Simulation summary

- O vacancy in the near-interface region of SiO₂ on polar-face 4H-SiC, 0.4 Å into the amorphous SiO2 from interface 2, the C face, (000-1), of 4H-SiC against SiO2, total charge +1, reaction: among the atoms of Si-H-C, a step that breaks C-H and forms C-Si and O-H: r2SCAN meta-GGA (remark: one path at one site in one model; a more direct path may be much lower; more than one step, with one saddle converged; not checked against measurements) E_TS − E_IS 1.67 eV
- dissociation of adsorbed cyclo[C(CH₂CH₃)CH₂CH₂CH₂CH₂] into cyclo[C(CH₂CH₃)CH₂CH₂CH₂CH]* and H* on Al/Ni-terminated NiAl(110): rev-vdW-DF2 (remark: this method missed its lab check) activation barrier relative to the adsorbed reactant 0.28 eV